WC predicts that Ir4Sb3AsSe4 (R3) has a hole effective mass m_h* harmonically averaged over directions of 0.416 mₑ. PBEsol gives BeMgSe2 (Cm) (remark: doubtful) a hole effective mass m_h* harmonically averaged over directions of 0.465 mₑ.